According to HSE06, silicon at the arsenic position (site 1 of 2) in Zn2Sn2NAs3 (C2) (1 in 12) has a computed HOMO-LUMO energy gap ΔEHL of 0.076 eV, a M_tot per cell of 1 μ_B and a max. atomic spin moment ms of 0.263 μ_B. According to BEEF-vdW, a MgCu2GeSe4(100) slab (I-42m) (8.6 Å film) has an ionisation energy of 5.6 eV. According to r²SCAN+SOC, neutral antisite vanadium on the tungsten sublattice (site 3 of 3) in V2W3CN4 (P3m1) (40-atom cell) (remark: doubtful: the average over energy may be far from the value at the Fermi level itself, and can even change the other way) has a DOS within ~0.4 eV of EF of 0.363 states/eV per atom. According to PET-OMat-S (machine-learned potential), CaP3 (C2/m) has an atomic volume of 20 Å^3/atom. According to HSE06, a MoPt2-type WPt2(010) slab (3.9 Å film) has a computed band gap Eg of 0.0 eV. According to r2SCAN, molybdenum at the tantalum position in Mg2TaN3 (C2/m) (1 in 6) (remark: doubtful: differences from other cells or methods may come from unequal k-meshes, smearings or other settings) has a max. atomic spin moment ms of 0.526 μ_B. According to r²SCAN-L, gallium at the aluminum position in Zr5Al3N (P6_3/mcm) (1 in 12) (remark: doubtful: it includes the strain energy of another functional's geometry) has an energy of substitution of -0.4 eV. At the r2SCAN level, Pt substituting for Ni in Y12Ni6Sn (Im-3) (1 in 12) shows a DOS within ~0.4 eV of EF of 0.792 states/eV per atom. According to r2SCAN, a NbTi2SiC4(11-20) slab (P3m1) (4.9 Å film) has a DOS within ~0.2 eV of EF of 0.214 states/eV per atom. At the TM level, PdAg4Sn (C2/m) (remark: doubtful: it includes the strain energy of another functional's geometry) shows an E_f of -0.1 eV per atom. At the HSEsol level, Cd3Hg2Se2Te3 (Cm) shows a computed Eg (direct) of 0.588 eV. According to optB88-vdW, Hf5Ru6Sn (Immm) has a DOS within ~0.4 eV of EF of 0.245 states/eV per atom. According to rVV10, MoTlOCl4 (C2) has a lowest optical-branch frequency at the BZ center (negative for an imaginary mode) of 32.55 cm⁻¹. At the PET-OMat-S (machine-learned potential) level, MgCdRh8Zn4Ge2 (I4/mmm) shows a Voigt–Reuss–Hill shear modulus of 74.71 GPa, a Hill-averaged Young's modulus of 193.9 GPa, a maximum zone-centre vibrational frequency of the computational cell of 303.9 cm⁻¹, an excess enthalpy over a mechanical mixture of P4/mmm MgRh4Zn2Ge and P4/mmm CdRh4Zn2Ge of 2.505 meV per atom, a Poisson's ratio from the Hill-averaged bulk and shear moduli of 0.298 and a polycrystalline longitudinal elastic wave velocity vl of 5.123 km/s. According to r2SCAN, VPt3S8 (P-3m1) has a DOS within ~0.4 eV of EF of 0.260 states/eV per atom, a DOS spin polarization near EF of 69.16 % and a max. atomic spin moment ms of 1.371 μ_B. At the LDA level, neutral antisite hafnium on the aluminum sublattice (site 1 of 2) in Hf2Zr2Al3 (Cmmm) (28-atom cell) shows a DOS within ~0.4 eV of EF of 0.750 states/eV per atom. At the r²SCAN+SOC level, a Pt4Ag(10-11) slab (R-3m) (9.5 Å film) shows a work function of 5.3 eV. At the vdW-DF2 level, a neutral vacancy on the selenium sublattice (next to 3 In and 1 Sb) in AgIn4SbSe8 (R3m) (28-atom cell, from the pure elements) (remark: doubtful: it includes the strain energy of another functional's geometry) shows an E_f of 0.0 eV. According to HSE06+D3, SbN2F5 (Immm) has a computed largest energy gap near the Fermi level of 6.342 eV and a computed HOMO-LUMO energy gap ΔEHL of 6.342 eV. At the TPSS level, tungsten at the niobium position in Ta2NbSi2 (P4/mbm) (1 in 6) shows a DOS within ~0.4 eV of EF of 0.556 states/eV per atom. According to mTASK, a LaHf2Ir2(100) slab (I4/mmm) (4.5 Å film) has a computed band gap Eg of 0.0 eV. At the LDA level, a neutral vacancy on the hydrogen sublattice (12-fold site) in Sr2PtH4 (I4/mmm) (35-atom cell, from the pure elements) (remark: doubtful: it includes the strain energy of another functional's geometry) shows an E_f of 0.5 eV. According to PBEsol, IrNi6Cu2Ag3 (Immm) has a DOS within ~0.4 eV of EF of 1.304 states/eV per atom, a DOS spin polarization near EF of -22.70 %, a max. atomic spin moment ms of 0.369 μ_B and an excess enthalpy over a mechanical mixture of Immm IrNi6Cu5 and Immm IrNi6Ag5 of 43.61 meV per atom. At the HSE06 level, Sr4CaBi2O2 (P4/mmm) (remark: doubtful: it includes the strain energy of another functional's geometry) shows an excess enthalpy over a mechanical mixture of P4/mmm Sr5Bi2O2 and P4/mmm Ca5Bi2O2 of -13.76 meV per atom. At the PBEsol+DMFT level, a TiAu3Zn2(110) slab (P4/mmm) (6.5 Å film) shows a largest persistent d-electron local moment in the paramagnet of 0.737 μ_B, a maximum instantaneous local moment of a d shell of 1.799 μ_B and a ratio of the quasiparticle effective mass to the band mass of 1.448. According to HSE06, the (110) surface of WO2 (Fm-3m) (13.8 Å film) has a work function of 4.3 eV. Experiment gives WO2 (P21/c) a work function of 4.95 eV. At the PBEsol level, ordered Ta0.75Nb0.25Cr2 (P-4m2) shows a DOS within ~0.4 eV of EF of 1.073 states/eV per atom and an excess enthalpy over a mechanical mixture of Fd-3m TaCr2 and Fd-3m NbCr2 of -0.316 meV per atom. At the r²SCAN+rVV10 level, Bi substituting for Sn in SnSb2Te4 (R-3m) (1 in 4) shows a cell parameter a of 4.372 Å, a c-axis lattice parameter of 41.49 Å, a ⟨d⟩ from the doped site to its 6 NNs of 3.153 Å and a change in average atomic volume of 0.370 %. According to r²SCAN+SOC, indium at the cadmium position in ordered Cd0.2Hg0.4Zn0.4S (R3m) (1 in 4) has an energy of substitution of 0.7 eV. According to BLYP, a Ti3Ru(110) slab (Fm-3m) (11.0 Å film) has a net magnetic moment μ of 0.3 μ_B/atom. At the HSE06 level, Sr2OPo (P4/nmm) shows a computed Eg (direct) of 2.635 eV and a hole conductivity effective mass (directional harmonic mean) of 0.434 m₀. At the M11-L level, a neutral Ir vacancy in Y2IrNi3 (R-3m) (24-atom cell) shows a DOS within ~0.4 eV of EF of 0.747 states/eV per atom.